A neutral ruthenium vacancy in tetragonal Ru2GeSn [P4/mmm] (32-atom supercell, elemental reference states) was studied in PET-OMat-S (machine-learned potential), where its defect formation energy equals 0.7 eV.
Within r2SCAN, La substituting for Ca (8-fold site) in Ca3RhZn3 [P-1] (1 in 12) is found to have a density of states within about 0.4 eV of the Fermi level of 0.570 states/eV per atom.
Within HISS, the (010) surface of Ag2HgGeS3Te [Cm] (8.0 Å film) is found to have an ionization energy of 6.8 eV.
Within rVV10, a 2D sheet of monoclinic Hf3Ti2S10 [C2/m] (1-layer) is found to have an electron affinity of 5.8 eV.